Calculated properties

compound; space group; system; method; result; experimental value
TlInTe; No. 156; -; r2SCAN+rVV10; ΔEf -0.3 eV/atom; -
Ti3TaGa2N2; No. 156; -; DFT (r2SCAN); net magnetic moment μ 0.0 μB/atom; -
Pt3Tl2; No. 194; -; DFT (r2SCAN); "modulus of rigidity 49 GPa; elastic modulus (E) 130 GPa"; -
mackinawite (ferrous sulfide); No. 129; treated as non-magnetic; DFT (r2SCAN); "density ρ 4.39 g/cm³; atomisation energy per atom 4.12 eV/atom; N(EF) 0.405 per eV per atom"; "FeS (NiAs type, P63/mmc): cohesive energy 4.14 eV per atom; FeS (mackinawite, P4/nmm): density 4.3 g/cm³ (natural mineral, minor Ni, calculated from X-ray cell)"